Within HSE06@PBE, a nitrogen-on-oxygen substitution (site 1 of 3) in orthorhombic Ta2O5 (space group Cmmm, no. 65) (sublattice concentration 1/20) (remark: doubtful) is found to have a computed widest gap in the density of states around E_F of 2.141 eV. Experimentally, undoped Ta2O5 (phase not stated) has a band gap of 4.0 eV.